First-principles data

[GGA-PBEsol] interstitial O at the asymmetric 64° grain boundary (8 -9 1 12)/(3 2 -5 -18) in hcp Ru, site ranked 3 of 159 from the most stable by a learned potential, 0.8 solute atoms per nm² (remark: not checked against measurements): solute segregation energy with respect to the most stable solute site in bulk Ru (negative for attraction) = -2.52 eV